Within HISS, a (010)-cut slab of C1 Nb2 (approximately 8 Å thick, with V on the outermost Nb sites) is found to have a work function of 3.75 eV.
Within r2SCAN meta-GGA, the (010) surface of Rh2 Ta1 (space group Cmmm) (thickness t = 17.9 Å) is found to have a work function of 4.79 eV.
The (10-10) surface of Pt3 Sn1 (space group P63/mmc) (thickness t = 9.8 Å) was studied in HSE06 hybrid DFT (remark: doubtful), where its work function equals 4.61 eV.
Within DFT (PBEsol), the (311) surface of Ra2Sn (space group Fm-3m) (10.2 Å film) is found to have a work function of 2.45 eV.
The (10-11) surface of Ta2 W1 (space group P-3m1) (thickness t = 9.2 Å) was studied in TM, where its work function equals 3.50 eV.
The (110) surface of Cu1 Pd3 Pt2 (space group P4/mmm) (thickness t = 7.8 Å) was studied in r2SCAN meta-GGA, where its work function equals 5.20 eV.
Within HISS, a freestanding sheet of Se3 Sn2 (space group R-3m) (2 monolayers) is found to have a work function of 5.19 eV.
The (11-20) surface of Au1 C2 Cr4 Ge1 (space group P-6m2) (thickness t = 5.8 Å) was studied in HSE06 hybrid DFT (remark: doubtful), where its work function equals 4.35 eV.
Within DFT (PBEsol), the (110) surface of TiW3 (space group Fm-3m) (4.4 Å film) is found to have a work function of 4.69 eV.
Within DFT (PBEsol), a (10-11)-cut slab of B2 Hf1 (approximately 15 Å thick, with Ti on the outermost Hf sites) is found to have a work function of 4.72 eV.
The (100) surface of C4 Ta1 Zr4 (space group I4/m) (thickness t = 10.9 Å) was studied in HSE06 hybrid DFT, where its work function equals 3.19 eV.
Within r2SCAN meta-GGA, the (11-20) surface of Ag2 Ga1 Sc4 Zn1 (space group R-3m) (thickness t = 9.5 Å) is found to have a work function of 3.82 eV.
The (100) surface of Cu1 Hf1 Ni2 (space group I4/mmm) (thickness t = 7.5 Å) was studied in DFT (PBEsol), where its work function equals 4.26 eV.
Within HSE06 hybrid DFT, the (110) surface of Ni5 Pt4 (space group C2/m) (thickness t = 13.3 Å) is found to have a work function of 4.63 eV.
Within r2SCAN meta-GGA, the (11-20) surface of Au3 Pd1 Sn6 (space group P3m1) (thickness t = 4.5 Å) is found to have a work function of 4.47 eV.
The (11-20) surface of Fe1 Ni3 (space group R-3m) (thickness t = 6.2 Å) was studied in r2SCAN meta-GGA, where its work function equals 4.20 eV.
Within SOGGA, the (001) surface of Ag5 Pd4 (space group I4/mmm) (thickness t = 7.9 Å) is found to have a work function of 4.75 eV.
Within optPBE-vdW, the (001) surface of Co2 Mn3 (space group C2/c) (thickness t = 8.7 Å) (remark: doubtful) is found to have a work function of 4.59 eV.
Within HISS+SOC, the (100) surface of HfTaGe (space group P4/nmm) (9.5 Å film) is found to have a work function of 4.38 eV.
Within r2SCAN+D3(BJ)-ATM, the (10-10) surface of Pd1 Pt3 (space group P63/mmc) (thickness t = 9.4 Å) is found to have a work function of 5.44 eV.
Within r2SCAN meta-GGA, the (101) surface of C1 Hf2 In2 Ti4 (space group I4/mmm) (thickness t = 4.9 Å) is found to have a work function of 3.88 eV.
Within HSE06 hybrid DFT, the (11-20) surface of Co2 Ir1 Pt1 (space group R-3m) (thickness t = 7.9 Å) is found to have a work function of 4.49 eV.
The (110) surface of Ir4 Mo5 Rh1 (space group P4/mmm) (thickness t = 5.8 Å) was studied in DFT (PBEsol), where its work function equals 4.74 eV.
Within HSE06 hybrid DFT, the (110) surface of Hf1 Mo1 Pd1 Ti1 (space group P4mm) (thickness t = 9.1 Å) is found to have a work function of 4.12 eV.
A freestanding sheet of S6 Ta1 W2 (space group Cm) (2 monolayers) was studied in r2SCAN+rVV10+SOC, where its work function equals 5.89 eV.
Within r2SCAN meta-GGA, the (010) surface of Ga5 Ge1 (space group Cmmm) (thickness t = 17.9 Å) is found to have a work function of 4.43 eV.
The (100) surface of Au2 Ni4 Sn7 (space group C2/m) (thickness t = 13.2 Å) was studied in DFT (PBEsol), where its work function equals 4.54 eV.
The (110) surface of Se1 Sn1 Te1 (space group C2/m) (thickness t = 7.6 Å) was studied in HSE06 hybrid DFT (remark: doubtful: this k-mesh is coarse for a metal), where its work function equals 4.96 eV.
Within HSE06 hybrid DFT, the (11-20) surface of Zr6InC (space group R-3) (4.3 Å film) is found to have a work function of 3.39 eV.
A (001)-cut slab of Ge2 Mo1 Si4 Ti2 (film thickness ~13 Å, plane indexed on the ordered lattice, Pt replacing the outermost Si atoms) was studied in HSE06 hybrid DFT, where its work function equals 4.75 eV.
Within HSE06 hybrid DFT, the (0001) surface of Mg3 Y1 Zn3 (space group P63/m) (thickness t = 6.8 Å) is found to have a work function of 3.79 eV.
The (100) surface of Ti2CuH2 (space group I4/mmm) (6.2 Å film) was studied in optB88-vdW, where its work function equals 4.16 eV.